tetragonal Ca₄BiS₂Br (I4/mmm, #139) | PBEsol (remark: doubtful) | mean clamped-ion dielectric constant 7.003 | directionally averaged long-wavelength refractive index 2.646
In2Br4ICl (Cm) | rVV10 | calculated Eg 1.81 eV